| Compound | Symmetry | Case | Functional | Remark | Result |
|---|---|---|---|---|---|
| cobalt disilicide | Fm3̄m, #225 | Li_Si defect, rich limits set by the pure elements or spontaneous vacancies, ignoring other compounds | PBEsol on r2SCAN geometries | not checked against measurements | solution energy of Li under Co-rich conditions, relative to bulk Li 0.83 eV; solution energy of Li under Si-rich conditions, relative to bulk Li 1.70 eV |
| gaseous ZrCl2(OH)2 | - | name: dichlorodihydroxozirconium | ωB97M-V//ωB97X-D3(BJ) | - | change in cation energy upon geometry optimization from the neutral structure -0.86 eV |
| Si-doped layered hexagonal Al₀.₆₇Sc₀.₃₃N with charge-compensating cation vacancies (Si on 6.25%, vacancies on 2.08% of cation sites), layers held flat | - | stress-free, one quasi-random Al28Sc16Si3N48 cell | r2SCAN+rVV10 | - | effective coordination number of nitrogen 4.2; mean interatomic distance from N to its bonded neighbors 1.989 Å |
| AB-type thermal ALD cycle for Ir on Ir(211) (A = Ir(C5H5)(CO)2, B = CH₃OH) | - | doses: 10 Pa for 2 s then 100 Pa for 10 s, with 5 s purges | a mean-field microkinetic model on rev-vdW-DF2 (worse than guessing on published processes) | this model missed its lab check; every site acts as a step edge in the model; the precursor already loosens a ligand as it lands; the model has no sink for the precursor's carbon, so any that stays limits growth; no growth of Ir, with solid C favoured; that may be false, as this functional puts deposition too far uphill; not yet steady | net growth per cycle (GPC) of Ir at 100 °C 0.029 atoms/nm²; net growth per cycle (GPC) of Ir at 400 °C 0.016 atoms/nm² |
| diamond (111) face with all other surface sites capped by H atoms | - | reaction C2H2(g) → C2H2* (addition to dangling bonds; one C atom bonds to each site) at two neighbouring top atoms (bare C and bare C), 0.88 nm² cell | r2SCAN+rVV10 | not checked against measurements; a structure isn't fully relaxed; its electronic state is in doubt | E_ads before reaction (negative = bound) -0.19 eV; energy of the product relative to the separated reactants -4.30 eV |
| Al₂Y | Fd3̄m, #227 | V_Al–V_Y complex | r2SCAN | this method missed its lab check on diffusion in compounds | effective formation energy at 300 °C and exact stoichiometry 3.13 eV |
| isolated Ag⁰–Pb⁰ atom pair | - | lowest electronic state found, head-on collision, by centre-of-mass energy | scalar-relativistic r2SCAN | not checked against measurements; lacks spin-orbit coupling, which matters here | distance of closest approach r_0 at E = 1 eV 2.079 Å; distance of closest approach r_0 at E = 3 eV 1.971 Å; distance of closest approach r_0 at E = 10 eV 1.777 Å; distance of closest approach r_0 at E = 30 eV 1.549 Å; distance of closest approach r_0 at E = 100 eV 1.277 Å |
| O-deficient, Er-doped monoclinic HfO₂ (P21/c), 6.25% of cation sites holding Er and 1.56% of O sites empty for charge neutrality | - | stress-free, one quasi-random Hf30Er2O63 cell | PBEsol | not checked against measurements | E − E_Pca2_1 -51.6 meV per formula unit |
| Cl out-diffusion at Al-terminated RuAl(100) | - | 1.4 Cl atoms/nm², from its most stable site up to 2.15 Å deep to that on the surface | r2SCAN+rVV10 + harmonic transition-state theory on rescaled rev-vdW-DF2 geometries and vibrations | not checked against measurements; a host atom moved far off its site; a lower route may have been missed; the saddle leads to a state with a displaced host atom | decimal logarithm of the rate constant k in reciprocal seconds at 200 °C 0.9; decimal logarithm of the rate constant k in reciprocal seconds at 300 °C 3.0; decimal logarithm of the rate constant k in reciprocal seconds at 400 °C 4.4 |
| Al/V co-doped tetragonal HfO₂ (P42/nmc) with 3.12% Al and 3.12% V on the cation sites | - | stress-free, one quasi-random Hf30AlVO64 cell | r2SCAN+rVV10 | the tetragonal cell is distorted, and is tetragonal only on average | crystal volume per cation-sublattice site 32.93 Å³ |
| w-CoO(0001) with a bridging OH density of 5.7 × 10¹⁴ cm⁻² (Co native oxide model) | - | reaction Ru(tmm)(CO)3 → Ru(tmm)(CO)2* + CO (Ru(tmm)(CO)3 = tricarbonyl(trimethylenemethane)ruthenium) at a full inhibitor layer of acetic acid (bound by AcOH + OH* → C2H3O2* + H2O; 5.7 per nm²), 1.40 nm² cell, gas at 10 Pa | transition-state theory on optB88-vdW//r2SCAN+rVV10 | not checked against measurements; from a constrained structure, not a true saddle; the final products' energy is unknown; this method nearly closes the oxide's gap; with estimated vibrations | log10 of net reaction events per site per second at 150 °C, disregarding competing reactions -57.4; log10 of net reaction events per site per second at 250 °C, disregarding competing reactions -46.5; log10 of net reaction events per site per second at 350 °C, disregarding competing reactions -39.2 |
| Rh | Fm-3m | in shear on (111) along [11-2], other stresses relaxed | r2SCAN | - | strain energy at 1.4% shear strain 1.2 meV atom⁻¹; strain energy at 3.5% shear strain 7.3 meV atom⁻¹; strain energy at 7% shear strain 27.8 meV atom⁻¹; strain energy at 10.5% shear strain 58.4 meV atom⁻¹; strain energy at 12.2% shear strain 76.1 meV atom⁻¹; strain energy at 14% shear strain 94.5 meV atom⁻¹ |
| reaction SiF₂(NCO)(g) + e⁻ → SiF(NCO)⁻(g) + F(g) | - | - | ωB97M-V//ωB97X-D3(BJ) | not checked against measurements | thermochemical threshold E_th(0 K) 3.78 eV |
| ScCd₇ | Cmcm, #63 | r2SCAN structure, axes a < c < b | r2SCAN+SOC | - | areal ballistic conductance for transport normal to the (001) plane 0.412 ×10¹⁵ S/m²; areal ballistic conductance for transport normal to the (100) plane 0.413 ×10¹⁵ S/m²; areal ballistic conductance for transport normal to the (010) plane 0.429 ×10¹⁵ S/m²; areal ballistic conductance for transport normal to the (110) plane 0.425 ×10¹⁵ S/m²; areal ballistic conductance for transport normal to the (101) plane 0.416 ×10¹⁵ S/m²; areal ballistic conductance for transport normal to the (011) plane 0.442 ×10¹⁵ S/m² |
| In(EtCp) adsorbed on bare Cu(111) | - | coverage 1.14 per nm², intact | rev-vdW-DF2 | - | min. d(In–Cu), adsorbate In to surface Cu 2.65 Å |
| wurtzite Zn0.67Mg0.33O with Ce on 2.08% of the cation sites and compensating vacancies on 2.08% of the cation sites | - | stress-free, one quasi-random Zn30Mg16CeO48 cell | HSE06 | this method missed its lab check | theoretical band gap (counting any defect levels) 3.10 eV |
| dehydrated amorphous SiO₂ with 1.4 free OH groups per nm² and strained, exposed Si atoms | - | reaction PH3 → PH2* + H* (opening one of the surface's Si-O bonds), 1.45 nm² cell | rev-vdW-DF2//r2SCAN+rVV10 | not checked against measurements; one patch of a glass that a learned potential made; the slab has a lower form | energy change from isolated reactants to adsorbed products, surface annealed -0.61 eV |
| OH-terminated amorphous Al₂O₃ (7.2 OH nm⁻²) | - | reaction SiMe2(nOct)(NMe2) → SiMe2(nOct)* + NMe2* (SiMe2(nOct)(NMe2) = (dimethylamino)dimethyl(octyl)silane), 2.22 nm² cell | r2SCAN+rVV10 | this method missed its lab check on barriers; a lower path may exist; crowded by its periodic images; one patch of a glass that a learned potential made; the slab has a lower form | activation barrier relative to the adsorbed state 2.24 eV |
| Si(100)-(2×1), with one Br on each dimer atom | - | etch step (*Si)SiBr3 + *Si-Br → *Si-*Si + SiBr4(g), where the two that stay were already bonded before the step (SiBr4 leaving, with a neighbour's Br; once the site has reacted with 2 HBr), 1.18 nm² cell | transition-state theory on HSE06-D3(BJ)//r2SCAN+rVV10 | r2SCAN+rVV10 missed its lab check on barriers; includes the strain of a crowded layer | log10 of the first-order rate constant k (s⁻¹) for crossing the barrier at 25 °C -1.1; log10 of the first-order rate constant k (s⁻¹) for crossing the barrier at 250 °C 5.3; log10 of the first-order rate constant k (s⁻¹) for crossing the barrier at 600 °C 8.8 |
| MeOH adsorbed on 4H-SiC(0001), with one H on each top Si atom | - | coverage 1.02 per nm², intact | r2SCAN+rVV10 | not checked against measurements | adsorbate binding energy E_b (more negative = stronger binding) -0.17 eV |
| O-deficient site (V_O) with 2 F added, close to the a-HfO₂/a-InGa₃Zn₂O₈ interface | - | 2.5 Å into the amorphous InGa3Zn2O8 from interface 1 | HSE06 | one site in one model; not checked against measurements | binding energy of 2 F atoms relative to separate interstitials 5.4 Å into amorphous InGa₃Zn₂O₈ (positive if bound), Fermi level at the amorphous InGa₃Zn₂O₈ conduction-band edge 1.94 eV |
| the gas-phase dissociative electron attachment e⁻ + Ru(O2CH)3 → Ru(O2CH)2⁻ + O2CH | - | - | B2GP-PLYP-D3(BJ)//ωB97X-D3(BJ) | not checked against measurements; a ground state's spin is unsure | thermochemical threshold E_th(0 K) 1.94 eV |
| surface reaction CH₃Cl* → CH₃* + Cl* on the Si-terminated PtSi(011) surface (axes b < a < c) | - | - | r2SCAN+rVV10//rev-vdW-DF2 | not checked against measurements | energy of reaction with all species adsorbed separately -2.98 eV |
| CH₂N_ad → CH₂_ad + N_ad on TaN(101̄1) (ε phase, N termination) | - | - | r2SCAN+rVV10//rev-vdW-DF2 | the same calculation in rev-vdW-DF2 missed its lab check | E_a from the adsorbed reactant 1.69 eV |
| dissociation of TaCl₂Br₂⁻ into TaClBr₂⁻ and Cl in the gas phase | - | - | ωB97M-V//ωB97X-D3(BJ) | not checked against measurements | 0 K dissociation energy 4.92 eV |
| loss of one I atom from adsorbed SiH₂I to the surface, forming SiH₂* and I*, on Si-terminated MoSi₂(112) in the tetragonal phase | - | - | optB88-vdW//rev-vdW-DF2 | the same calculation in rev-vdW-DF2 missed its lab check | E_a from the adsorbed reactant 0.40 eV |
| single Al-for-Mo substitution in the uppermost atomic plane of Mo(100) | - | - | RPBE on rescaled rev-vdW-DF2 geometries | the same calculation in rev-vdW-DF2 missed its lab check on pure metals | E_sub (Al replacing Mo, solid Al and Mo as references) -1.49 eV; ΔE_seg (this site minus the equivalent site at 4.6 Å depth) -1.36 eV |
| gaseous S(OH) | - | name: hydroxosulfur | ωB97M-V without VV10//ωB97X-D3(BJ) | not checked against measurements | mean static electronic polarisability 4.05 Å³ |
| transition state of the gas-phase ligand exchange Ru(EtCp)2 + AlCl3 → Ru(EtCp)Cl + Al(EtCp)Cl2 | - | singlet path, step 1 of 2 | ωB97X-D3(BJ) | - | magnitude of the imaginary wavenumber 138 1/cm; Hirshfeld charge of the first reactant fragment 0.37 e |
| gas-phase reaction SnFCl3 → SnCl3 + F | - | - | a collision-limit estimate on ωB97M(2)//PBE0-D3(BJ) | not checked against measurements | log10 of an upper bound on the high-pressure rate constant in s⁻¹ at 200 °C -32.9; log10 of an upper bound on the high-pressure rate constant in s⁻¹ at 300 °C -24.2; log10 of an upper bound on the high-pressure rate constant in s⁻¹ at 400 °C -18.1 |
| the reaction CHNH* → CH* + NH* on Si-terminated tetragonal WSi2(112) | - | - | rev-vdW-DF2 | not checked against measurements; the surface itself rearranges | energy of reaction with all species adsorbed separately -1.17 eV |
| amorphous In-Ga-Zn oxide (In:Ga:Zn = 3:1:1) | - | Zn atom (bonded to 4 O; 3.90 Å from the defect) at interstitial H (charge -1; as H on metal; nearest metals Ga at 1.7 Å, In at 1.8 Å, Zn at 2.7 Å, In at 3.2 Å and In at 3.3 Å) | HSE06 on r2SCAN geometries | such values missed their lab check; a learned potential made the glass; usually not the lowest form at this charge | ⁶⁷Zn C_Q 26.1 MHz |